## Ru(0001) with one hcp-bound O atom per four top-layer Ru atoms (2×2 periodicity), C atom (in C7H9; bonded to 3 H and C) of the adsorbed product of the step Ru(EtCp)2 → Ru(EtCp)* + EtCp*, coverage 0.99 per nm²
r²SCAN on r²SCAN+rVV10 geometries results
remark: the product may have lower forms; the hole is probably overscreened in this small cell
Bader charge on core-ionised C, counting the hole's positive charge: -1.08 e
Bader electrons gained by the adsorbate upon core-hole creation (overestimates the charge transfer): 0.72